Simulation summary

According to PBEsol, GaAl₃Sb₄ [Pmm2] (2 GPa) has a calculated band gap Eg of 0.00 eV.
According to PBE, In₆PAs₄Sb [R3] (uniaxially strained by +1% along [11̄00], zero transverse strain) has a calculated band gap Eg of 0.00 eV.
According to LDA, VCr₂Sn [Fm3̄m] (remark: doubtful) has a calculated band gap Eg of 0.00 eV.
In experiments on KBr (Fm-3m), the band gap is 7.6 eV. At the B3LYP level, rock-salt KBr shows a calculated band gap Eg of 5.88 eV.
At the r2SCAN level, K₂AgTlI₆ [Fm3̄m] (2 GPa) shows a calculated band gap Eg of 0.00 eV.
According to PBE, CdZn₂O₃ [I4̄m2] has a calculated band gap Eg of 0.18 eV.
According to GW (G0W0 from LDA), InBN2 [P3m1] has a calculated band gap Eg of 1.61 eV.
At the PW91 level, LaFe3Si2 [P6/mmm] (spins ferromagnetic) shows a calculated band gap Eg of 0.00 eV.
According to PBEsol, a sheet of WMoS4 (on the lattice of WMoSe4) has a calculated band gap Eg of 1.00 eV.
At the HSE06@PBE level, a 2D slab of W₂SSe₃ (uniaxial strain of +0.8% in the sheet plane, transverse to the shortest primitive vector) shows a calculated band gap Eg of 2.01 eV.
According to rev-vdW-DF2, Ge₄SeS₃ [Pm] has a calculated band gap Eg of 0.95 eV.
As measured, AlN (F-43m) has a band gap of 5.34 eV (zinc blende, indirect). According to HSE06, AlN [F-43m] has a calculated band gap Eg of 4.55 eV.
According to HSE06@PBE, InGa₂AlAs₄ [P4̄m2] (uniaxially strained by -3.6% along [100], zero transverse strain) has a calculated band gap Eg of 1.17 eV.
According to r2SCAN, TiMoSi₂ [Pmc2₁] (+2.25% biaxial strain parallel to (100)) has a calculated band gap Eg of 0.00 eV.
At the PBE0@PBE level, InGaAl₂P₄ [Pm] (+2.25% shear deformation between [001] and [100]) shows a calculated band gap Eg of 2.72 eV.
According to rev-vdW-DF2, 2H-BaMnO₃ [P6₃/mmc] (remark: not the ground state) has a calculated band gap Eg of 0.16 eV.